Q: What does r2SCAN meta-GGA give for the (100) surface of MgYSn2 (I4/mmm) (6.8 Å film)?
A: The E_vac − EF is 3.55 eV.

Q: What does rev-vdW-DF2 give for a two-dimensional (2D) nanosheet of HfTaV₂S₈ (P2/m, No. 10) (layer count 2)?
A: The E_vac − EF is 5.80 eV.

Q: What does DFT-LDA give for a (110)-oriented surface of V₂NiCu (P4/mmm, No. 123) (slab thickness = 3.5 Å)?
A: The E_vac − EF is 4.46 eV.

Task: estimate the HSE06 hybrid DFT result for a (11-20)-oriented surface of Ti₂GeN (R-3m, No. 166) (slab thickness = 9.0 Å).
Answer: E_vac − EF 3.31 eV